Computed values

N12-SX gives Zr2TiS4Se2 (P3m1) (+3% uniaxial strain along [11-20], other dimensions held) a computed energy gap of 0.74 eV.
DFT (r2SCAN) predicts that ordered Cd0.2Mg0.8O (I4/mmm) has a computed energy gap of 2.06 eV.
MVS predicts that Ta3NbW2Ag2 (Pmm2) has a computed energy gap of 0.00 eV.
mBEEF predicts that intermetallic TiTaNb3 (Fmm2) (lattice parameters set to TiTaW3 values) has a computed energy gap of 0.00 eV.
LDA (VWN) gives intermetallic RhNiCu2Al4 (Amm2) a computed energy gap of 0.00 eV.
In experiments on unstrained La2O3 (P-3m1), the band gap is 5.9 eV. TASK predicts that hexagonal La2O3 (+1.5% shear, axes [1-100] and [0001]) has a computed energy gap of 5.19 eV.
hybrid DFT (HSE06) predicts that the lanthanum lutetium scandium oxide La2LuScO6 (P-6m2) has a computed energy gap of 3.05 eV.
r2SCAN+SOC gives Pd2LaSbAs (P4/nmm) a computed energy gap of 0.00 eV.
B1WC gives MgZnPbTiO6 (R3) (on the lattice of MgZnPbMnO6) a computed energy gap of 3.27 eV.
sX-LDA gives LaLi3Al2 (P6/mmm) (+1% uniaxial strain along [11-20], other dimensions held) a computed energy gap of 0.00 eV.
DFT (r2SCAN) gives Al3BNP3 (Cm) (under biaxial strain of -2% in the (010) plane) a computed energy gap of 0.70 eV.
r2SCANh predicts that HgLi2SiSe4 (Pmn21) has a computed energy gap of 2.37 eV.
Experiment gives unstrained UFe2Ge2 (ThCr2Si2 type, I4/mmm) a band gap of 0 eV (a metal, no gap). TM gives UFe2Ge2 (I4/mmm) (+1% uniaxial strain along [001]) a computed energy gap of 0.00 eV.
hybrid DFT (HSE06) predicts that ordered PbS0.25Se0.75 (Cmmm) has a computed energy gap of 0.77 eV.
DD-r2SCANH predicts that AgCNTe (Pnnm) has a computed energy gap of 3.29 eV.
In the lab, unstrained WPbO4 (scheelite, I41/a) shows a band gap of 3.9 eV. DFT (LDA) predicts that scheelite-type WPbO4 (I41/a) (under uniaxial strain of +0.5% in the [001] direction) has a computed energy gap of 3.28 eV.
r2SCAN+SOC predicts that intermetallic BaNiGa2 (Cmcm) (+3.38% shear, axes [001] and [010]) has a computed energy gap of 0.00 eV.
hybrid DFT (HSE06) gives intermetallic W2Ru5Ni (Amm2) (under biaxial strain of +2% in the (001) plane) a computed energy gap of 0.00 eV.
hybrid DFT (HSE06) predicts that the gold bismuth selenide Au2BiSe (R-3m) has a computed energy gap of 0.00 eV.
HSE06+D3(BJ) predicts that the tantalum sulfide TaS2 (Pa-3) has a computed energy gap of 0.00 eV.
revTPSS gives WNbGe2Si2 (C2/m) (+1.6% biaxial strain in (001), no Poisson relaxation) a computed energy gap of 0.00 eV.
DFT (LDA) gives HfPdNi2Si4 (Pm) (+1.2% uniaxial strain along [001]) a computed energy gap of 0.00 eV.
hybrid DFT (HSE06) predicts that Ga2Al5P7 (R3m) has a computed energy gap of 2.23 eV.
hybrid DFT (HSE06) gives the rubidium potassium mercury antimonide Rb3K2HgSb2 (R-3m) a computed energy gap of 0.00 eV.
HLE16 gives the lanthanum nickel platinum oxide La2NiPtO6 (C2/m) (↑↑↓ spin order) a computed energy gap of 0.73 eV.
hybrid DFT (HSE06) predicts that the lead magnesium zinc selenide Pb2MgZnSe4 (Pmmm) has a computed energy gap of 0.00 eV.
Experimentally, unstrained Al0.25Ga0.25In0.5P (alloy, F-43m) has a band gap of 2.25 eV (disordered alloy, at direct-indirect crossover composition). DFT (LDA) predicts that the indium gallium aluminum phosphide In2GaAlP4 (R3m) (lattice parameters set to In2GaAlAs4 values) has a computed energy gap of 0.34 eV.
MS-B86bl predicts that the calcium tantalum cobalt silicide Ca2TaCo4Si3 (P-4m2) has a computed energy gap of 0.00 eV.
hybrid DFT (HSE06) predicts that the iron nitride Fe3N2 (I4/mmm) (ferromagnetic order) has a computed energy gap of 0.00 eV.
vdW-DF3-opt2 predicts that the tin tantalum oxide SnTaO3 (C2) (under biaxial strain of +1.6% in the (100) plane) has a computed energy gap of 0.00 eV.
DD-r2SCANH gives GaAl3P2Sb2 (Cm) (+2% biaxial strain in the (001) plane) a computed energy gap of 0.95 eV.
r2SCAN-L gives the indium gold antimonide InAu2Sb (P4/mmm) a computed energy gap of 0.00 eV.